DFT results

* (111) CaF2 surface, ligand transfer F* + BCl3 → Cl* + BFCl2, which hands Cl to a top Ca atom (originally bonded to 7 F), periodic surface cell, 1.52 nm² in area: r2SCAN+rVV10 r(Cl–Ca) for the newly formed bond, product 2.81 Å